Simulation summary

The Si-Ti pair (Si_Hf–Ti_Hf) in polar orthorhombic hafnium dioxide (Pca2_1) (charge +1, spin 1/2, about C1 symmetry, nucleus: Hf with 7 O at 2.00 to 2.47 Å, 2.47 Å from the atom with the most spin) was studied in PBEsol on HSE06 geometries (remark: a lower, rearranged state exists; the electron may be partly the host's own; the isotropic part lacks core polarization), where its isotropic component of the ¹⁷⁷Hf hyperfine tensor equals -4.48 MHz and its axial part (A∥ − A_iso)/2 of the ¹⁷⁷Hf hyperfine tensor equals -0.14 MHz.